{"compound": "ordered Mg0.4Cd0.6S", "space_group": "Imm2", "system": "metal: Mg", "method": "r²SCAN+rVV10", "lower limit of the electrochemical stability window vs. Mg [V]": 0.91, "Mg capacity of the first reduction step [mAh/g]": 294, "oxidation potential vs. Mg metal [V]": 1.69, "Mg capacity of the first oxidation step [mAh/g]": 98}